optB88-vdW gives In3AlN2SbP [Cm] (remark: doubtful: it includes the strain energy of another functional's geometry) an In3AlN2P2–In3AlN2Sb2 mixing energy (Cm endmembers as reference) of 31.95 meV per atom.